| Crystal | Symmetry | Method | Absolute value of the spin moment μS at the Co site (SOC included) [μ_B] | Absolute value of the spin moment μS at the Ni site (SOC included) [μ_B] | Absolute value of the spin moment μS at the Pt site (SOC included) [μ_B] | Total spin moment M_spin with spin–orbit coupling (SOC) [μB per formula unit] |
|---|---|---|---|---|---|---|
| Pt3Ni3Co2 | Pmmm | r2SCAN | 2.22 | 0.91 | 0.43 | 8.06 |